Calculated properties

According to r2SCAN, rhombohedral Mg2GaSbO6 (R3) has a shear modulus μ of 92 GPa and a Young's modulus of 234 GPa.
At the r2SCAN level, RbNaCdO2 (C2/c) shows a shear modulus μ of 14 GPa and a Young's modulus of 40 GPa.
According to r2SCAN, trigonal KBaCu (P-3m1) has a shear modulus μ of 3.3 GPa and a Young's modulus of 9 GPa.
At the r2SCAN level, MnHf8Te6 (Pmmn) shows a shear modulus μ of 39.6 GPa and a Young's modulus of 98 GPa.